r2SCAN+U predicts that NbO6TaV (P-31c) has a mean spins with what they induce (V) of 3 μB. r2SCAN meta-GGA gives GdRh2In (P4/mmm) a plasma frequency of 2.78 eV, a rms Fermi velocity of 5.59 ×10⁵ m/s, a resistivity times mean free path of 37.9 ×10⁻¹⁶ Ω m², a lowest plasma frequency of 2.61 eV, a highest plasma frequency of 3.11 eV and a resistivity times mean free path along best axis of 28.2 ×10⁻¹⁶ Ω m².